First-principles data

Calculations on beta-Si3N4 (initial structure: P63) with GFN1-xTB (tight binding) yield an energy relative to the P31c phase of -37.51 meV per atom.